We ran DFT-r2SCAN on a neutral Ge vacancy defect (site 5 of 7) in Ge$_7$Si$_5$ (space group Pm) (periodic cell with 24 atoms) and found that its mean radial displacement of the defect's first coordination shell (positive outward) is -0.301 Å and its largest displacement of a host atom is 0.464 Å.
We ran DFT-r2SCAN on a neutral Hf vacancy defect in Hf$_2$TaNbC$_4$ (space group I4/mmm) (periodic cell with 32 atoms) and found that its mean radial displacement of the defect's first coordination shell (positive outward) is 0.032 Å and its largest displacement of a host atom is 0.101 Å.
When a neutral Cl vacancy in Cs2PtCl2Br2 (space group Pmm2) (28-atom cell) is calculated with DFT-HSE06, the mean radial displacement of the defect's first coordination shell (positive outward) is 0.109 Å and the largest displacement of a host atom is 0.259 Å.
When neutral antisite Al on the Sb sublattice (8-fold site) in Nb$_2$AlSb$_3$ (space group P$\bar{4}$m2) (periodic cell with 24 atoms) is calculated with DFT-r2SCAN, the mean radial displacement of the defect's first coordination shell (positive outward) is -0.049 Å and the largest displacement of a host atom is 0.100 Å.
We ran DFT-r2SCAN on a neutral Ag vacancy in Ag2CrGaO4 (space group C2/m) (32-atom cell) and found that its mean radial displacement of the defect's first coordination shell (positive outward) is 0.046 Å and its largest displacement of a host atom is 0.069 Å.
When neutral antisite Cd on the Mg sublattice in MgCd$_5$S$_6$ (space group P3m1) (periodic cell with 48 atoms) is calculated with DFT-r2SCAN, the mean radial displacement of the defect's first coordination shell (positive outward) is 0.074 Å and the largest displacement of a host atom is 0.090 Å.
When a neutral N vacancy defect (next to 3 V and 3 Zr) in HfZr$_2$V$_2$N$_5$ (space group R$\bar{3}$m) (periodic cell with 40 atoms) is calculated with DFT-r2SCAN (remark: doubtful), the mean radial displacement of the defect's first coordination shell (positive outward) is 0.053 Å and the largest displacement of a host atom is 0.081 Å.
When neutral antisite Ru on the W sublattice in WRu$_5$Si$_4$ (space group P4/mmm) (periodic cell with 40 atoms) is calculated with DFT-r2SCAN, the mean radial displacement of the defect's first coordination shell (positive outward) is -0.014 Å and the largest displacement of a host atom is 0.033 Å.
We ran r2SCAN+rVV10 on neutral antisite Te on the Mo sublattice (site 2 of 2) in WMo$_2$VTe$_8$ (space group P1) (periodic cell with 24 atoms) (remark: doubtful) and found that its mean radial displacement of the defect's first coordination shell (positive outward) is 0.268 Å and its largest displacement of a host atom is 0.415 Å.
We ran DFT-r2SCAN on neutral antisite Mg on the Pt sublattice in MgPt$_2$Ga (space group P4/mmm) (periodic cell with 32 atoms) and found that its mean radial displacement of the defect's first coordination shell (positive outward) is 0.028 Å and its largest displacement of a host atom is 0.090 Å.
We ran DFT-r2SCAN on a neutral Rh vacancy in Y2Rh3Si (space group P63/mmc) (36-atom cell) and found that its mean radial displacement of the defect's first coordination shell (positive outward) is 0.003 Å and its largest displacement of a host atom is 0.158 Å.
When a neutral Ti vacancy defect (12-fold site) in Ti$_5$Co (space group P6$_3$/mmc) (periodic cell with 36 atoms) is calculated with DFT-r2SCAN, the mean radial displacement of the defect's first coordination shell (positive outward) is -0.230 Å and the largest displacement of a host atom is 1.426 Å.
We ran DFT-r2SCAN on a neutral La vacancy in LaCu4In (space group F-43m) (24-atom cell) and found that its mean radial displacement of the defect's first coordination shell (positive outward) is -0.144 Å and its largest displacement of a host atom is 0.468 Å.
We ran DFT-r2SCAN on a neutral Mn vacancy defect in MnAu$_2$Al (space group P4/mmm) (periodic cell with 32 atoms) (remark: not the ground state) and found that its mean radial displacement of the defect's first coordination shell (positive outward) is -0.055 Å and its largest displacement of a host atom is 0.067 Å.
When a neutral Cu vacancy defect in cubic CuCr$_2$O$_4$ (periodic cell with 28 atoms) is calculated with DFT-r2SCAN, the mean radial displacement of the defect's first coordination shell (positive outward) is 0.081 Å and the largest displacement of a host atom is 0.082 Å.
We ran DFT-r2SCAN on a neutral Sn vacancy defect (4-fold site) in Ba$_2$Zn$_4$AlSn$_3$ (space group P$\bar{4}$m2) (periodic cell with 30 atoms) and found that its mean radial displacement of the defect's first coordination shell (positive outward) is -0.072 Å and its largest displacement of a host atom is 0.153 Å.
We ran rVV10 on a neutral O vacancy defect (site 2 of 3) in V$_3$O$_7$ (space group Pmmn) (periodic cell with 40 atoms) and found that its mean radial displacement of the defect's first coordination shell (positive outward) is 0.866 Å and its largest displacement of a host atom is 0.867 Å.
We ran DFT-HSE06 on neutral antisite Nb on the vanadium sublattice (site 2 of 4) in NbVCo$_2$Ge$_2$ (space group Pm) (periodic cell with 48 atoms) and found that its mean radial displacement of the defect's first coordination shell (positive outward) is 0.057 Å and its largest displacement of a host atom is 0.063 Å.
When neutral antisite Mo on the Se sublattice (site 7 of 8) in Ta$_2$WMoSe$_8$ (space group P1) (periodic cell with 24 atoms) is calculated with r2SCAN+rVV10, the mean radial displacement of the defect's first coordination shell (positive outward) is -0.125 Å and the largest displacement of a host atom is 0.142 Å.
We ran DFT-r2SCAN on a neutral P vacancy defect (next to 2 Nb and 4 W) in TaNb$_2$WP$_4$ (space group Pmm2) (periodic cell with 32 atoms) and found that its mean radial displacement of the defect's first coordination shell (positive outward) is 0.035 Å and its largest displacement of a host atom is 0.093 Å.
We ran r2SCAN+D3(BJ) on a neutral S-on-Te antisite in Hf3S2Se2Te2 (space group C2) (27-atom cell) and found that its mean radial displacement of the defect's first coordination shell (positive outward) is -0.045 Å and its largest displacement of a host atom is 0.062 Å.
When neutral antisite La on the Ga sublattice in LaIr$_2$Ga$_2$ (space group I4/mmm) (periodic cell with 25 atoms) is calculated with DFT-r2SCAN, the mean radial displacement of the defect's first coordination shell (positive outward) is 0.170 Å and the largest displacement of a host atom is 0.414 Å.
We ran DFT-r2SCAN on a neutral Au vacancy (site 1 of 4) in AuInSn (space group Cm) (36-atom cell) and found that its mean radial displacement of the defect's first coordination shell (positive outward) is -0.162 Å and its largest displacement of a host atom is 0.203 Å.
When a neutral Fe vacancy in FeMnAl2 (space group P4/mmm) (32-atom cell) is calculated with DFT-r2SCAN (remark: doubtful), the mean radial displacement of the defect's first coordination shell (positive outward) is -0.023 Å and the largest displacement of a host atom is 0.112 Å.
We ran DFT-r2SCAN on neutral antisite Ag on the Au sublattice (site 2 of 2) in Mg$_2$Sc$_2$Au$_2$AgZn (space group P$\bar{4}$m2) (periodic cell with 32 atoms) and found that its mean radial displacement of the defect's first coordination shell (positive outward) is 0.022 Å and its largest displacement of a host atom is 0.034 Å.
When a neutral Pt vacancy defect in ZrIrPt$_2$ (space group P4/mmm) (periodic cell with 32 atoms) is calculated with DFT-r2SCAN, the mean radial displacement of the defect's first coordination shell (positive outward) is -0.041 Å and the largest displacement of a host atom is 0.095 Å.
We ran DFT-r2SCAN on neutral antisite Ge on the Ca sublattice in Ca$_2$Pd$_4$Ge$_3$Si (space group P$\bar{4}$m2) (periodic cell with 30 atoms) and found that its mean radial displacement of the defect's first coordination shell (positive outward) is 0.006 Å and its largest displacement of a host atom is 0.114 Å.
When a neutral Ni vacancy (next to 4 Fe, 4 Ni and 4 Pt) in Fe2Pt3Ni3 (space group I4122) (32-atom cell) is calculated with DFT-PBEsol, the mean radial displacement of the defect's first coordination shell (positive outward) is -0.015 Å and the largest displacement of a host atom is 0.048 Å.
When a neutral Pt vacancy defect in IrPtSi (space group F$\bar{4}$3m) (periodic cell with 48 atoms) is calculated with DFT-r2SCAN, the mean radial displacement of the defect's first coordination shell (positive outward) is -0.137 Å and the largest displacement of a host atom is 0.137 Å.
When a neutral Pd vacancy (12-fold site) in CrPd5P (space group P4/mmm) (28-atom cell) is calculated with DFT-PBEsol, the mean radial displacement of the defect's first coordination shell (positive outward) is -0.026 Å and the largest displacement of a host atom is 0.045 Å.
We ran DFT-r2SCAN on a neutral Ni vacancy defect (next to 10 Ni and 2 Ru) in RuNi$_8$ (space group I4/mmm) (periodic cell with 27 atoms) and found that its mean radial displacement of the defect's first coordination shell (positive outward) is -0.022 Å and its largest displacement of a host atom is 0.084 Å.
When a neutral Ir vacancy defect in IrCo (space group I4$_1$/amd) (periodic cell with 36 atoms) is calculated with DFT-PBEsol, the mean radial displacement of the defect's first coordination shell (positive outward) is -0.036 Å and the largest displacement of a host atom is 0.050 Å.